Simulation summary

Within r2SCAN, post-perovskite magnesium metasilicate is found to have a square root of the a-axis mean-square displacement of O at 298 K of 0.058 Å, a root-mean-square displacement of oxygen atoms along b at 298 K of 0.059 Å and a root-mean-square displacement of oxygen along the c axis at 298 K of 0.058 Å. Within r2SCAN+rVV10, RhSbSe4 (C2/m, #12) is found to have a square root of the a-axis mean-square displacement of Rh at 298 K of 0.087 Å, a root-mean-square displacement of rhodium atoms along b at 298 K of 0.066 Å, a root-mean-square displacement of rhodium along the c axis at 298 K of 0.066 Å, a square root of the a-axis mean-square displacement of Sb at 298 K of 0.109 Å, a root-mean-square displacement of antimony atoms along b at 298 K of 0.075 Å and a root-mean-square displacement of antimony along the c axis at 298 K of 0.074 Å. Within r2SCAN+U, FeCrTeO6 (P42nm) is found to have a root-mean-square displacement of oxygen along the c axis at 298 K of 0.061 Å and a r.m.s. amplitude of thermal vibration of O transverse to the c-axis at T = 298 K of 0.074 Å. AgSH (silver hydrosulfide) (Aem2, #39) was studied in r2SCAN+rVV10, where its square root of the a-axis mean-square displacement of Ag at 298 K equals 0.219 Å, its root-mean-square displacement of silver atoms along b at 298 K equals 0.205 Å, its root-mean-square displacement of silver along the c axis at 298 K equals 0.173 Å, its square root of the a-axis mean-square displacement of H at 298 K equals 0.270 Å, its root-mean-square displacement of hydrogen atoms along b at 298 K equals 0.312 Å and its root-mean-square displacement of hydrogen along the c axis at 298 K equals 0.235 Å. Rb2CrF5 (Pnma) was studied in r2SCAN+U, where its square root of the a-axis mean-square displacement of Rb at 298 K equals 0.132 Å, its root-mean-square displacement of rubidium atoms along b at 298 K equals 0.118 Å, its root-mean-square displacement of rubidium along the c axis at 298 K equals 0.130 Å, its square root of the a-axis mean-square displacement of Cr at 298 K equals 0.090 Å, its root-mean-square displacement of chromium atoms along b at 298 K equals 0.083 Å and its root-mean-square displacement of chromium along the c axis at 298 K equals 0.090 Å. CaTaF7 (P21/m) was studied in r2SCAN, where its square root of the a-axis mean-square displacement of F at 298 K equals 0.119 Å, its root-mean-square displacement of fluorine atoms along b at 298 K equals 0.134 Å and its root-mean-square displacement of fluorine along the c axis at 298 K equals 0.119 Å. Within r2SCAN+U, SrCaFe(PO4)2 (P-1, #2) is found to have a square root of the a-axis mean-square displacement of O at 298 K of 0.103 Å, a root-mean-square displacement of oxygen atoms along b at 298 K of 0.099 Å and a root-mean-square displacement of oxygen along the c axis at 298 K of 0.098 Å. Y2ZnMnO6 (P21/c) was studied in r2SCAN+U, where its square root of the a-axis mean-square displacement of Mn at 298 K equals 0.055 Å, its root-mean-square displacement of manganese atoms along b at 298 K equals 0.055 Å, its root-mean-square displacement of manganese along the c axis at 298 K equals 0.055 Å, its square root of the a-axis mean-square displacement of O at 298 K equals 0.075 Å, its root-mean-square displacement of oxygen atoms along b at 298 K equals 0.073 Å and its root-mean-square displacement of oxygen along the c axis at 298 K equals 0.076 Å. BaLaGa3O7 (Cmm2) was studied in r2SCAN, where its square root of the a-axis mean-square displacement of Ba at 298 K equals 0.096 Å, its root-mean-square displacement of barium atoms along b at 298 K equals 0.078 Å, its root-mean-square displacement of barium along the c axis at 298 K equals 0.088 Å, its square root of the a-axis mean-square displacement of La at 298 K equals 0.067 Å, its root-mean-square displacement of lanthanum atoms along b at 298 K equals 0.100 Å and its root-mean-square displacement of lanthanum along the c axis at 298 K equals 0.086 Å. SrBr2·H2O (Pnma, #62) was studied in r2SCAN, where its square root of the a-axis mean-square displacement of Sr at 298 K equals 0.162 Å, its root-mean-square displacement of strontium atoms along b at 298 K equals 0.108 Å, its root-mean-square displacement of strontium along the c axis at 298 K equals 0.149 Å, its square root of the a-axis mean-square displacement of O at 298 K equals 0.136 Å, its root-mean-square displacement of oxygen atoms along b at 298 K equals 0.149 Å and its root-mean-square displacement of oxygen along the c axis at 298 K equals 0.144 Å. Within r2SCAN, ordered ZnSn0.5Ge0.5As2 (I-4, #82) is found to have a root-mean-square displacement of zinc along the c axis at 298 K of 0.109 Å, a r.m.s. amplitude of thermal vibration of Zn transverse to the c-axis at T = 298 K of 0.109 Å, a root-mean-square displacement of tin along the c axis at 298 K of 0.092 Å, a r.m.s. amplitude of thermal vibration of Sn transverse to the c-axis at T = 298 K of 0.095 Å, a root-mean-square displacement of germanium along the c axis at 298 K of 0.088 Å and a r.m.s. amplitude of thermal vibration of Ge transverse to the c-axis at T = 298 K of 0.091 Å. Sb2Se (P-3m1) was studied in r2SCAN+rVV10, where its root-mean-square displacement of antimony along the c axis at 298 K equals 0.139 Å, its r.m.s. amplitude of thermal vibration of Sb transverse to the c-axis at T = 298 K equals 0.113 Å, its root-mean-square displacement of selenium along the c axis at 298 K equals 0.118 Å and its r.m.s. amplitude of thermal vibration of Se transverse to the c-axis at T = 298 K equals 0.121 Å. Within r2SCAN, Cr2Se3 (dichromium triselenide) (P-31c, #163) is found to have a root-mean-square displacement of chromium along the c axis at 298 K of 0.081 Å, a r.m.s. amplitude of thermal vibration of Cr transverse to the c-axis at T = 298 K of 0.078 Å, a root-mean-square displacement of selenium along the c axis at 298 K of 0.088 Å and a r.m.s. amplitude of thermal vibration of Se transverse to the c-axis at T = 298 K of 0.080 Å. Within r2SCAN+rVV10, BaGa2Te2S2 (Cccm, #66) is found to have a square root of the a-axis mean-square displacement of Ba at 298 K of 0.158 Å, a root-mean-square displacement of barium atoms along b at 298 K of 0.111 Å, a root-mean-square displacement of barium along the c axis at 298 K of 0.142 Å, a square root of the a-axis mean-square displacement of Ga at 298 K of 0.093 Å, a root-mean-square displacement of gallium atoms along b at 298 K of 0.133 Å and a root-mean-square displacement of gallium along the c axis at 298 K of 0.124 Å. BaCr4S7 (P21/c, #14) was studied in r2SCAN, where its square root of the a-axis mean-square displacement of Ba at 298 K equals 0.129 Å, its root-mean-square displacement of barium atoms along b at 298 K equals 0.111 Å, its root-mean-square displacement of barium along the c axis at 298 K equals 0.143 Å, its square root of the a-axis mean-square displacement of Cr at 298 K equals 0.084 Å, its root-mean-square displacement of chromium atoms along b at 298 K equals 0.076 Å and its root-mean-square displacement of chromium along the c axis at 298 K equals 0.076 Å. Li3Ni2SbO6 (C2/m) was studied in r2SCAN+U, where its square root of the a-axis mean-square displacement of Li at 298 K equals 0.148 Å, its root-mean-square displacement of lithium atoms along b at 298 K equals 0.138 Å, its root-mean-square displacement of lithium along the c axis at 298 K equals 0.123 Å, its square root of the a-axis mean-square displacement of Ni at 298 K equals 0.060 Å, its root-mean-square displacement of nickel atoms along b at 298 K equals 0.060 Å and its root-mean-square displacement of nickel along the c axis at 298 K equals 0.074 Å.